Computed values

We ran evGW0@r²SCAN on trigonal ordered Mg0.5Cd0.5S0.5Se0.5 in P3m1 (under biaxial strain of +2% in the (0001) plane) and found that its calculated electronic band gap is 2.64 eV.

When tetragonal Mg2CuAu4 in I4/mmm is calculated with TM, the calculated electronic band gap is 0.00 eV.

We ran r²SCAN+SOC on hexagonal Hf5TiS6 in P-62m (under biaxial strain of +2% in the (0001) plane) and found that its calculated electronic band gap is 0.00 eV.

When monoclinic Al3PAsSb in Cm (at p = 1 GPa) is calculated with DD-RSH-CAM, the calculated electronic band gap is 1.46 eV.

We ran r2SCAN on monoclinic LaY3Pd4O10 in Pm (under biaxial strain of -2.4% in the (001) plane) and found that its calculated electronic band gap is 1.70 eV.

When trigonal ordered Pb2CdSe2.5Te0.5 in P-3m1 is calculated with HSE06, the calculated electronic band gap is 0.79 eV.

When cubic VW in Fd-3m is calculated with r²SCAN+SOC, the calculated electronic band gap is 0.00 eV.

When Zn2Hg2STe3 in R3m is calculated with r2SCAN, the calculated electronic band gap is 0.00 eV.

When Ga4N3P in P3m1 is calculated with BEEF-vdW, the calculated electronic band gap is 0.00 eV.

When orthorhombic ordered Sn0.5Ge0.5 in Pmna (uniaxial strain ε = +2% along [010]) is calculated with HSEsol, the calculated electronic band gap is 0.00 eV.

Experiment gives Mg0.5Zn0.5O (alloy) a band gap of 4.5 eV (film, metastable solid solution). We ran HSE06@PBE on MgZnO2 in P-6m2 (at 3 GPa) and found that its calculated electronic band gap is 3.07 eV.

When AgSn2 in Fm-3m (on the lattice of CuSn2) is calculated with rSCAN, the calculated electronic band gap is 0.00 eV.

When GeC in P42/mnm is calculated with HSE06, the calculated electronic band gap is 3.05 eV.

When ilmenite-type TiNiO3 is calculated with HSE06 (remark: not the ground state), the calculated electronic band gap is 4.07 eV.

When In2AlGaS4 in I-42m (on the lattice of In2AlGaSe4) is calculated with r²SCAN+SOC, the calculated electronic band gap is 0.00 eV.

When Ga2AlBP4 in R3m (-1.5% biaxial strain in the (11-20) plane) is calculated with HSE12s, the calculated electronic band gap is 1.55 eV.

When rhombohedral ordered Ge0.75Si0.25 in R3m (biaxially strained by +2% in the (0001) plane, cell otherwise fixed) is calculated with HSE12, the calculated electronic band gap is 0.94 eV.

When tetragonal CdSiN2 in I-42d is calculated with PBEsol+D3(BJ), the calculated electronic band gap is 1.75 eV.

When tetragonal BeH2 in I-42d (under uniaxial strain of -3.6% in the [100] direction, other dimensions fixed) is calculated with LDA, the calculated electronic band gap is 4.21 eV.

When orthorhombic PbS2 in Pnnm is calculated with LDA, the calculated electronic band gap is 0.44 eV.

We ran HSE06 on cubic Ag3TeO4F in P-43m and found that its calculated electronic band gap is 1.48 eV.

We ran BLYP on CaLa2InN in P4/mmm and found that its calculated electronic band gap is 0.00 eV.

When trigonal ordered In0.5Ga0.5Te in P3m1 (under biaxial strain of -1.2% in the (0001) plane) is calculated with HSE06+D3(BJ), the calculated electronic band gap is 0.81 eV.

When Ba2AuIn3 in Cm (+3% biaxial strain in the (001) plane, other dimensions held) is calculated with PBEsol, the calculated electronic band gap is 0.00 eV.